Calculated properties

One impact of a neutral 15 eV Ar atom on chlorinated monoclinic HfO2(-111), with 2.3 terminal Cl and 6.9 bridging Cl per nm² (incident along the normal, aimed at a point 0.1 Å from the middle of the widest gap between the top atoms, on a line that passes 0.14 Å from O 0.6 Å below the top and 1.89 Å from Hf 0.1 Å below the top, slab at 0 K, depths below the host's highest atom, negative above it) was studied in r²SCAN molecular dynamics (remark: the total energy wasn't well conserved; one trajectory, not a mean), where its change in potential energy ΔU at t = 1.3 fs equals -0.02 eV, its change in potential energy ΔU at t = 8.9 fs equals 0.04 eV, its change in potential energy ΔU at t = 16.6 fs equals 0.44 eV, its change in potential energy ΔU at t = 24.3 fs equals 1.74 eV, its change in potential energy ΔU at t = 32.3 fs equals 3.90 eV and its change in potential energy ΔU at t = 43.1 fs equals 6.14 eV.